DFT results

## non-crystalline HfO<sub>2</sub> with an areal fluorine density of 6.7 atoms nm⁻², reaction Ru(tmm)(CO)3 → Ru(tmm)(CO)2* + CO (Ru(tmm)(CO)3 = tricarbonyl(trimethylenemethane)ruthenium) at a full inhibitor layer of aniline (bound by aniline → aniline*; 3.3 per nm²), less one molecule per cell,, in-plane cell area 1.19 nm²
ωB97M-V//r²SCAN+rVV10 results
remark: not checked against measurements; one patch of a glass that a learned potential made; the slab has a lower form
transition-state energy (relative to the separated reactants): 1.01 eV
activation barrier (from the adsorbed state): 1.76 eV
shift of the transition-state energy by the inhibitor (inhibited less uninhibited surface, each at its best site): 0.26 eV
reaction energy (from the separated reactants to the adsorbed products): 0.51 eV
reaction energy (from the separated reactants to the separated products): 0.84 eV

## tungsten (110) surface with an ordered (2×1) oxygen adlayer in three-fold hollows at half-monolayer coverage, reaction [C4H9S]* + MoCl5 → Cl* + [C4H9S]MoCl4 at a full inhibitor layer of butanethiol (bound by BuSH → C4H9S* + ½ H2; 5.3 per nm²), in-plane cell area 1.70 nm²
rev-vdW-DF2//r²SCAN+rVV10 results
remark: not checked against measurements; a higher saddle may lie on the way; an inhibitor lifts off the surface, over an unknown barrier; from a constrained structure, not a true saddle
transition-state energy (relative to the separated reactants): 0.56 eV

## OH-terminated amorphous SiO<sub>2</sub> (4.1 OH nm⁻²), reaction O-[C3H9Si]* + Si(NCO)4 → O-Si(NCO)3* + [C3H9Si]NCO at a full inhibitor layer of (dimethylamino)trimethylsilane (bound by SiMe3(NMe2) + H* → SiC3H9* + C2H7N; 2.8 per nm²), less one molecule per cell,, in-plane cell area 1.45 nm²
optB88-vdW//r²SCAN+rVV10 results
remark: not checked against measurements; one patch of a glass that a learned potential made; the slab has a lower form
transition-state energy (relative to the separated reactants): 1.42 eV
activation barrier (from the adsorbed state): 2.52 eV
reaction energy (from the separated reactants to the adsorbed products): -0.67 eV
reaction energy (from the separated reactants to the separated products): -0.06 eV

## clean (0001) facet of Ru, reaction Hf(NMe2)4 → Hf(NMe2)3* + NMe2* (Hf(NMe2)4 = tetrakis(dimethylamido)hafnium) at a full inhibitor layer of butyltrihydroxysilane (bound by Si(nBu)(OH)3 → SiC4H11O3* + ½ H2; 5.1 per nm²), in-plane cell area 1.57 nm²
rev-vdW-DF2//r²SCAN+rVV10 results
remark: not checked against measurements; a surface atom is drawn up, over an unknown barrier; from a constrained structure, not a true saddle; includes a rearrangement of the surface; its electronic state is in doubt; the inhibitors move aside, over an unknown barrier
transition-state energy (relative to the separated reactants): 6.42 eV
activation barrier (from the adsorbed state): 6.99 eV
shift of the transition-state energy by the inhibitor (inhibited less uninhibited surface, each at its best site): 8.98 eV